Crystal; Symmetry; Case; Method; Result
CNTi2; R-3m; constrained to the Zr2CN lattice; DFT-PBEsol; "mean distance to the nearest neighbour 2.299 Å; mean distance from the Ti site to its 6 nearest neighbours 2.307 Å"
InNi4; P-6m2; constrained to the Cu4In lattice; DFT-PBEsol; "mean distance to the nearest neighbour 2.573 Å; mean distance from the Ni site to its 12 nearest neighbours 2.674 Å"
Se8TiVZr2; -; sheet; DFT-PBEsol; "mean distance to the nearest neighbour 2.552 Å; height between the outermost atoms 3.234 Å; lattice constant a 7.126 Å; lattice constant b 12.35 Å; mean distance from the V site to its 6 nearest neighbours 2.524 Å"
Hf3Zr3O2; C2; +2% biaxial strain in the (001) plane, other dimensions held; DFT-PBEsol; "mean distance to the nearest neighbour 2.254 Å; shortest distance from O to its first shell of neighbours 2.239 Å; longest distance from O to its first shell of neighbours 2.289 Å"
CrVO3; R3c; +1% biaxial strain in the (0001) plane, other dimensions held; DFT-PBEsol; "mean distance to the nearest neighbour 1.950 Å; shortest distance from V to its first shell of neighbours 1.948 Å; longest distance from V to its first shell of neighbours 2.016 Å"
Pd4Se; P-42_1c; +1.5% [001] uniaxial strain, lateral dimensions fixed; DFT-r2SCAN; "mean distance to the nearest neighbour 2.475 Å; shortest distance from Pd to its first shell of neighbours 2.475 Å; longest distance from Pd to its first shell of neighbours 3.135 Å"
GaLuO3; P6_3/mmc; (0001) plane strained biaxially by +1%, remaining dimensions unchanged; DFT-PBEsol; "mean distance to the nearest neighbour 1.990 Å; shortest distance from O to its first shell of neighbours 1.912 Å; longest distance from O to its first shell of neighbours 1.993 Å"
Ni3Sb; Fm-3m; constrained to the Ni3Al lattice; DFT-PBE; "mean distance to the nearest neighbour 2.455 Å; mean distance from the Sb site to its 8 nearest neighbours 2.455 Å"
GePb; P3m1; constrained to the SnGe lattice; DFT-PBE; "mean distance to the nearest neighbour 2.616 Å; mean distance from the Pb site to its 4 nearest neighbours 2.797 Å"
Fe4MnNi3Pd2; P4mm; +2.25% [100] uniaxial strain, lateral dimensions fixed; DFT-PBE; "mean distance to the nearest neighbour 2.570 Å; shortest distance from Fe to its first shell of neighbours 2.524 Å; longest distance from Fe to its first shell of neighbours 2.706 Å"
GeSi11; P-4m2; (001) plane strained biaxially by +3.6%, remaining dimensions unchanged; DFT-PBE; "mean distance to the nearest neighbour 2.431 Å; shortest distance from Si to its first shell of neighbours 2.426 Å; longest distance from Si to its first shell of neighbours 2.464 Å"
Na4Cr4PAs3; Pmm2; +2.4% uniaxial strain along [001], other dimensions held; DFT-PBEsol; "mean distance to the nearest neighbour 2.607 Å; shortest distance from Na to its first shell of neighbours 3.061 Å; longest distance from Na to its first shell of neighbours 3.640 Å"